Crystal & Symmetry & Case & Method & Remark & ⁹¹Zr isotropic hyperfine coupling constant [MHz] \\
\hline
ordered Hf$_{0.5}$Zr$_{0.5}$O$_{2}$ & Pc & zinc on the hafnium site, polar orthorhombic phase, Hf and Zr in alternate (001) planes, charge -1, spin 1/2, about C1 symmetry, nucleus: Zr with 7 O at 2.01 to 2.28 Å, 2.28 Å from the atom with the most spin & PBEsol on HSE06 geometries & this charge is never the stable one; the isotropic part is numerically unsure by about 3 MHz; the isotropic part lacks core polarization & 7.18 \\
zircon (ZrSiO$_{4}$) & - & complex of a missing zirconium atom and phosphorus on the silicon site, charge 0, spin 1/2, about C1 symmetry, nucleus: Zr with 8 O at 1.97 to 2.38 Å, 2.38 Å from the atom with the most spin & r2SCAN on HSE06 geometries & this charge is never the stable one; the isotropic part is numerically unsure by about 3 MHz; the isotropic part lacks core polarization; in a test radical the isotropic part was over 25% off the all-electron value & 7.14 \\
α-Al$_{2}$O$_{3}$ & R$\bar{3}$c & complex of zirconium on the aluminum site and magnesium on the aluminum site, charge -1, spin 1/2, about C1 symmetry, nucleus: Zr with 6 O at 1.97 to 2.21 Å, part of the defect and with the most spin & r2SCAN on HSE06 geometries & hardly checked against measurements for such a metal; much of the isotropic part may be the PAW potential's error; the isotropic part is numerically unsure by about 3 MHz; the orbital term is left out, and may be large; the isotropic part lacks core polarization; in a test radical the isotropic part was over 25% off the all-electron value & 143 \\
monoclinic ZrO$_{2}$ & P2$_{1}$/c & niobium on the zirconium site, charge -1, spin 1, about C1 symmetry, nucleus: Zr with 7 O at 2.05 to 2.29 Å, 3.43 Å from the atom with the most spin & PBEsol on HSE06 geometries & hardly checked against measurements for such a metal; the isotropic part is numerically unsure by about 3 MHz; the isotropic part lacks core polarization & -2.56 \\
α-quartz SiO$_{2}$ & - & complex of zirconium on the silicon site and zirconium on the silicon site, charge -1, spin 1/2, about C1 symmetry, nucleus: Zr with 4 O at 1.93 to 1.97 Å, part of the defect, 3.06 Å from the atom with the most spin & HSE & hardly checked against measurements for such a metal; a lower, rearranged state exists; much of the isotropic part may be the PAW potential's error; the isotropic part is numerically unsure by about 3 MHz; the orbital term is left out, and may be large; the isotropic part lacks core polarization & -85.8 \\